DFT results

We ran LDA on Sn2GeSi3N8 (R3m) and found that its theoretical band gap is 1.62 eV.

We ran GW (G0W0@PBEsol) on RbCsO6Cl2 (R3m) and found that its theoretical band gap is 8.42 eV.

We ran PBEsol on V3Ta2Si (P63/mmc) and found that its theoretical band gap is 0.00 eV.

We ran HSE06 on a two-dimensional crystal of manganese trichloride (P3212) (number of layers: 2) (remark: not the ground state) and found that its theoretical band gap is 1.68 eV.

In experiments on bulk Sb2Se3 (Pnma), the band gap is 1.2 eV (300 K). When a two-dimensional crystal of antimony(III) selenide (Pnma) (number of layers: 2) is calculated with HSEsol, the theoretical band gap is 1.19 eV.

When Al2AsP (P-4m2) is calculated with HSE06, the theoretical band gap is 1.95 eV.

When a two-dimensional crystal of MoSTe (R3m) (number of layers: 2) is calculated with r2SCAN+D3(BJ), the theoretical band gap is 0.00 eV.

We ran PBE+D3(BJ) on a two-dimensional crystal of ordered Cd0.5Mg0.5Cl2 (C2/m) (number of layers: 5) and found that its theoretical band gap is 3.98 eV.